Task: estimate the r2SCAN+rVV10 with HSE06 band edges result for zirconia (111) (Fm-3m)/4H silicon carbide (0001)A.
Answer: valence band offset of the film with respect to the substrate -1.13 eV and conduction band offset of the film with respect to the substrate 0.722 eV

Q: What does r2SCAN+rVV10 with HSE06 band edges give for lead bromide (001) (Pnma)/gallium arsenide (111)A (F-43m), coincidence cell 2?
A: The valence band offset of the film with respect to the substrate is -2.00 eV and the conduction band offset of the film with respect to the substrate is 0.212 eV.

Q: What does r2SCAN+rVV10 give for P-3m1 PtSe2(0001) on P42/mnm GeO2(110) (remark: this method failed a lab check: work of separation)?
A: The work per unit area to separate the interface into two free surfaces is 0.368 J/m^2.

Task: estimate the r2SCAN+rVV10 result for tungsten disulfide (0001) (P6_3/mmc)/zinc sulfide (110) (F-43m).
Answer: work per unit area to separate the interface into two free surfaces 0.260 J/m^2, shortest nearest-neighbor distance across the interface 3.38 Å and interfacial dipole shift -0.0654 eV

Task: estimate the r2SCAN+rVV10 with HSE06 band edges result for zinc sulfide (110) (F-43m)/Ba2OTe (001) (P4/nmm).
Answer: valence band offset of the film with respect to the substrate -1.03 eV and conduction band offset of the film with respect to the substrate -0.0409 eV

Task: estimate the r2SCAN+rVV10 with HSE06 band edges result for CuRhO2 (01-12) (R-3m)/gallium oxide (100) (C2/m).
Answer: valence band offset of the film with respect to the substrate 2.28 eV and conduction band offset of the film with respect to the substrate 0.400 eV

Q: What does r2SCAN+rVV10 give for magnesium (0001) (P6_3/mmc)/boron subarsenide (01-12) (R-3m)?
A: The shortest nearest-neighbor distance across the interface is 2.39 Å and the interfacial dipole shift is -0.461 eV.

Task: estimate the r2SCAN+rVV10 result for dinickel silicide (101) (Pnma)/tungsten carbide (10-11) (P-6m2).
Answer: work per unit area to separate the interface into two free surfaces 4.37 J/m^2, shortest nearest-neighbor distance across the interface 1.97 Å and contact potential difference Φ(film) − Φ(substrate) 0.661 eV

Q: What does r2SCAN+rVV10 give for YPt3 (110) (Pm-3m)/calcium metaborate (001) (Pbcn)?
A: The shortest nearest-neighbor distance across the interface is 2.17 Å and the interfacial dipole shift is 1.03 eV.

Task: estimate the r2SCAN+rVV10 with HSE06 band edges result for strontium selenide (100) (Fm-3m)/rubidium calcium fluoride (100) (Pm-3m).
Answer: valence band offset of the film with respect to the substrate 4.51 eV and conduction band offset of the film with respect to the substrate -1.27 eV

Q: What does r2SCAN+rVV10 give for NaErS2 (0001) (R-3m)/calcium fluoride (111) (Fm-3m)?
A: The work per unit area to separate the interface into two free surfaces is 0.459 J/m^2, the shortest nearest-neighbor distance across the interface is 2.38 Å and the interfacial dipole shift is -0.985 eV.

Task: estimate the r2SCAN+rVV10 with HSE06 band edges result for silicon nitride (10-10) (P6_3/m) covered by Ti2AlN (0001) (P6_3/mmc) (remark: this method failed a lab check: a barrier's change between two metals on one substrate).
Answer: n-type barrier height 3.10 eV and p-type barrier height 2.69 eV

Q: What does r2SCAN+rVV10 give for GaSc5Te4 [No. 166]?
A: The bulk modulus B0 is 67 GPa.

Task: estimate the r2SCAN+rVV10 with HSE06 band edges result for silicon nitride (10-10) (P6_3/m)/antimony trisulfide (100) (Pnma).
Answer: valence band offset of the film with respect to the substrate -0.344 eV and conduction band offset of the film with respect to the substrate 3.66 eV

Q: What does r2SCAN+rVV10 give for rubidium oxide (111) (Fm-3m)/alumina (0001) (R-3c)?
A: The work per unit area to separate the interface into two free surfaces is 2.42 J/m^2, the shortest nearest-neighbor distance across the interface is 1.84 Å and the interfacial dipole shift is -5.67 eV.

Q: What does r2SCAN+rVV10 give for P63/mmc Mg(0001) on Fm-3m CaF2(111) (remark: this method failed a lab check: work of separation)?
A: The work per unit area to separate the interface into two free surfaces is 0.296 J/m^2.